First-principles data

the (10-10) rhombohedral trinickel diselenide surface (6.9 Å thin film) was studied in HSEsol, where its theoretical band gap equals 0.00 eV.

RhSi3As2 (space group P1, no. 1) was studied in r2SCAN+rVV10 (remark: doubtful: the k-points may have missed a band edge, or a crossing of bands), where its theoretical maximum gap around the Fermi energy equals 0.630 eV and its theoretical HOMO-LUMO gap equals 0.630 eV.

Within DFT (r2SCAN), the point defect Ni_{Co} in CoCu2Al2 (space group I4mm, no. 107) (1-in-5 replacement) is found to have a unit-cell edge length a of 2.961 angstrom, a unit cell dimension c of 13.97 angstrom, an average of the 14 shortest interatomic distances from the doping site of 2.651 angstrom and a relative change in volume per atom of 0.264 %.

In6P5As (space group C2, no. 5) was studied in HISS, where its theoretical direct band gap equals 1.561 eV and its hole effective mass (harmonic mean over directions) equals 0.181 m0.

Within hybrid DFT (HSE06), the (010) surface of MgZrNi2 (space group Amm2) (10.1 Å film) is found to have a work function of 3.74 eV.

HgMoIr2 (space group P4/mmm, no. 123) was studied in DFT (r2SCAN), where its unit-cell edge length a equals 2.845 angstrom, its unit cell dimension c equals 7.873 angstrom, its mass density equals 17.75 g/cm3, its average nearest-neighbor distance equals 2.722 angstrom and its mean nearest-neighbour (NN) distance of iridium for a coordination number of 12 equals 2.827 angstrom.

Zr5Pt (space group Cmmm, no. 65) was studied in PET-OMat-S (machine-learned potential), where its heat of formation equals -0.33 eV atom⁻¹.

Within hybrid DFT (HSE06), the (100) BaAgCuSb2 surface (space group P4/nmm, no. 129) (9.4 Å thin film) is found to have a near-Fermi-level density of states (DOS, window half-width ≈ 0.2 eV) of 0.373 states/eV per atom.

Within DFT (r2SCAN), the (110) Ta3Mo2Rh surface (space group P4/mmm, no. 123) (9.1 Å thin film) is found to have a surface energy σ of 2.67 J/m².

the (110) Ti5TaCo4 surface (space group P4/mmm, no. 123) (4.2 Å thin film) was studied in DFT (PBEsol), where its near-Fermi-level density of states (DOS, window half-width ≈ 0.2 eV) equals 0.996 states/eV per atom and its maximum spin magnetic moment on a single atom equals 0.000 Bohr magnetons.

the (11-20) Ti4AuGaC2 surface (space group P-6m2, no. 187) (6.1 Å thin film) was studied in DFT (r2SCAN), where its near-Fermi-level density of states (DOS, window half-width ≈ 0.2 eV) equals 0.585 states/eV per atom.

the (110) TiTaWAl surface (space group P4mm, no. 99) (4.6 Å thin film) was studied in hybrid DFT (HSE06) (remark: doubtful: it includes the strain energy of another functional's geometry), where its surface energy σ equals 2.48 J/m².